{"compound": "LaCoAl₄", "space_group": "Cmcm", "method": "r²SCAN", "unscreened Drude ħω_p [eV]": 3.97, "smallest principal value of unscreened ħω_p [eV]": 2.39, "ħω of the lowest plasmon [eV]": 14.73, "solar energy absorption of an opaque layer [%]": 40, "visible light transmittance of a 10 nm film [%]": 20, "hyperbolic bandwidth [eV]": 0.00}
{"compound": "MgB₄", "space_group": "Pnma", "method": "r²SCAN", "mean Bader effective charge Q_B of Mg [e]": 1.68, "mean Bader effective charge Q_B of B [e]": -0.42}
{"compound": "YPSe3S", "space_group": "P-1", "method": "r²SCAN+rVV10", "pressure coefficient of the band gap dE_g/dP [meV/GPa]": -120, "calculated ∂E_g/∂(ln V) [eV]": 1.95, "calculated hydrostatic deformation potential of the lowest direct gap (dE/d ln V) [eV]": 2.65, "bulk modulus [GPa]": 16.2}
{"compound": "Sc₅ZrNi₄", "space_group": "P4/mmm", "method": "r²SCAN", "average volume per atom [Å³/atom]": 17.2}
{"compound": "KFe₂(HSeO₃)(SeO₃)₃", "space_group": "P2", "method": "r²SCAN+U", "effective mass of electrons [m₀]": 17.00}
{"compound": "Na₂Tl₃GaI₆", "space_group": "C2/m", "method": "r²SCAN+rVV10", "n(I 5p) per atom summed over filled states": 5.4, "DOS-weighted average of E − E_VBM over occupied I 5p states [eV]": -2.06}
{"compound": "EuSnI₄", "space_group": "C2/m", "method": "HSE06", "calculated E_g [eV]": 2.44}
{"compound": "RbTlThBr6", "space_group": "P-31c", "method": "r²SCAN+rVV10", "magnitude of C_Q(Br) [MHz]": 62.6, "highest nuclear quadrupole resonance frequency of bromine [MHz]": 33.0}